Q: What does PBEsol give for a neutral La-on-Cu antisite (9-fold site) in MgLaCu in P-62m (27-atom cell)?
A: The D(E) averaged from about 0.4 eV below to about 0.4 eV above EF is 0.866 states/eV per atom.

Task: estimate the r²SCAN+SOC result for the neutral V_Ir defect in SrIrIn2Ga2 in Pmma (calculated in a cell of 24 atoms).
Answer: D(E) averaged from about 0.4 eV below to about 0.4 eV above EF 0.286 states/eV per atom

Task: estimate the r²SCAN result for the Te_Sb defect in Ag2GeSbS4 in Pmn21 (1 out of 4).
Answer: D(E) averaged from about 0.4 eV below to about 0.4 eV above EF 0.121 states/eV per atom

Task: estimate the r²SCAN+SOC result for a neutral Nb-on-Ta antisite (next to 8 Ta) in Ta6NbMo in Cmmm (32-atom cell).
Answer: D(E) averaged from about 0.4 eV below to about 0.4 eV above EF 1.211 states/eV per atom

Q: What does r²SCAN-L give for ZrPt2Ag in I4/mmm?
A: The D(E) averaged from about 0.4 eV below to about 0.4 eV above EF is 0.367 states/eV per atom.

Q: What does optB88-vdW give for RuNiAl12 in Amm2?
A: The D(E) averaged from about 0.4 eV below to about 0.4 eV above EF is 0.407 states/eV per atom.

Task: estimate the PBEsol result for the P_S defect in Pb2CdS2Se in I4/mmm (25% P doping).
Answer: D(E) averaged from about 0.4 eV below to about 0.4 eV above EF 0.205 states/eV per atom

Task: estimate the MS-B86bl result for Zr substituting for Ru in RuO2 in P42/mnm (25% Zr).
Answer: D(E) averaged from about 0.4 eV below to about 0.4 eV above EF 0.598 states/eV per atom

Task: estimate the rev-vdW-DF2 result for a neutral Mg-on-Y antisite in Mg3Y3IrAgCu in P3 (27-atom cell).
Answer: D(E) averaged from about 0.4 eV below to about 0.4 eV above EF 0.684 states/eV per atom

Q: What does HSE06 give for Bi substituting for Sn (site 1 of 2) in CaRu4Sn6 in I-42m (1 in 18)?
A: The D(E) averaged from about 0.4 eV below to about 0.4 eV above EF is 0.387 states/eV per atom.

Task: estimate the PBEsol result for the Au_Cu defect in Ag2CuSnSe4 in I-4 (1 out of 4).
Answer: D(E) averaged from about 0.4 eV below to about 0.4 eV above EF 0.494 states/eV per atom

Q: What does r²SCAN give for the Ir_Ni defect in Cu3Au-type Ni3Sn (8.33% Ir doping)?
A: The D(E) averaged from about 0.4 eV below to about 0.4 eV above EF is 0.831 states/eV per atom.